Crystal & Symmetry & Case & Theory & Mean distance to the nearest neighbour [Å] & Distance between the film's outermost nuclei [Å] & Shortest distance between two atoms [Å] \\
\hline
Mg$_3$Zn$_2$HgO$_6$ & #5 & (100)-oriented surface, 14.7 Å film & GGA-PBEsol & 1.964 & 13.65 & 1.852 \\